Simulation summary

At the ωB97M-V/SMD//B3LYP-D4 level, the second transition state in the aqueous oxidation of the Al-Sb bond of Al(OH)2(H2O)-SbH2 (a cluster model of AlSb) by H2O2 (3 further explicit waters, etchant at 1 mol/L, multistep oxidation; at this point: H transfer) shows a Wiberg bond index of the Al–Sb bond to the leaving group of 0.88, an IAO atomic charge at the Al centre of 1.22 e and a q_IAO(leaving Sb) of -0.08 e.

At the PBE0-D3(BJ) on r2SCAN+rVV10 geometries level, the reaction Si-C + HBr → Si-Br + H-C of one molecule with one Si-C bond in hydrogenated amorphous silicon carbide (SiC:H) with 42% H (modelled as Si40C44H60) (at one 1.89 Å bond picked for a low product, with the attacked Si bonded to 4 C, and the leaving C to 1 H and 3 Si at angles of 84°, 113° and 116° to the bond) (remark: the glass is a bond-switching model) shows a theoretical band gap at Γ of the host cell before the molecule is added of 4.57 eV, a theoretical Γ-point electronic gap of the cell in the initial state (molecule in place, not yet reacted) of 4.55 eV, a theoretical zone-centre energy gap of the cell at the reaction's saddle point of 4.51 eV and a theoretical supercell band gap at Γ in the product state of 4.62 eV.

At the transition-state theory on r2SCAN+rVV10 level, the ligand transfer F* + Sn(acac)2 → acac* + SnF(acac), which hands acac to a top Y atom (originally bonded to 8 F) on YF3(010) (1.66 nm² cell) (remark: this method missed its lab check on barriers; a lower path may exist; the products lie above the transition state) shows a log10 of the kinetic constant in s⁻¹ for going from an intermediate over the transition state at 150 °C of 7.4, a log10 of the kinetic constant in s⁻¹ for going from an intermediate over the transition state at 250 °C of 8.4 and a log10 of the kinetic constant in s⁻¹ for going from an intermediate over the transition state at 350 °C of 9.1.

According to r2SCAN, F migration in bulk Ru (remark: this method missed its lab check) has an activation energy for diffusion (including any defect formation energy) of 1.94 eV.

At the harmonic transition-state theory on RPBE//rev-vdW-DF2 level, cyclo[CH2CH2CH2CHCH]* -> cyclo[CH2CH2CHCHCH]* + H* on Al-terminated NiAl(100) shows a base-10 logarithm of the forward reaction rate constant in s⁻¹ at 200 °C of 3.9, a base-10 logarithm of the forward reaction rate constant in s⁻¹ at 300 °C of 5.5, a base-10 logarithm of the forward reaction rate constant in s⁻¹ at 400 °C of 6.6, a log10 of the reverse rate constant in s⁻¹ at 300 °C, per site at unit coverages of 3.6 and a common logarithm of the reaction probability per molecule striking the surface from the gas at 300 °C of -5.0.

According to harmonic transition-state theory on RPBE//rev-vdW-DF2, the surface reaction SiHOCH(CH3)2_ads → SiOCH(CH3)2_ads + H_ads on Ti5Si3(0001), Si/Ti termination (remark: the program warned about an electronic state; the barrier may be too low, as DFT didn't follow the whole path) has a base-10 logarithm of the forward reaction rate constant in s⁻¹ at 200 °C of 5.4, a base-10 logarithm of the forward reaction rate constant in s⁻¹ at 300 °C of 6.8, a base-10 logarithm of the forward reaction rate constant in s⁻¹ at 400 °C of 7.7 and a log10 of the reverse rate constant in s⁻¹ at 300 °C, per site at unit coverages of 1.8.

At the HSE06 level, a Ge dangling bond (backed by two Si and one Ge) with added OH near the interface of SiO2 on relaxed Si0.5Ge0.5(001) (in the Si0.5Ge0.5, 0.5 Å away from interface 2) (remark: one site in one model; one charge is only metastable; a lower structure may be missing; the passivant doesn't stay bonded at the defect; the defect moves or rebonds away from this site; its rebonding leaves an atom further out short of a bond; its depth differs with its charge; this method missed its lab check) shows a thermodynamic charge transition level ε(0/-1) referenced to the Si0.5Ge0.5 valence band maximum of 1.55 eV.

At the ωB97X-D3(BJ) level, the protonolysis reaction IrCl3(g) + N2H4(g) → Ir(NH2NH)Cl2(g) + HCl(g) shows a TS entropy for step 1 of 2 at 298 K and 1 bar relative to the separated reactants, triplet path of -182.6 J/(mol K) and a zero-point vibrational energy contribution to the TS enthalpy for step 1 of 2 relative to the separated reactants, triplet path of 4.0 kJ mol⁻¹.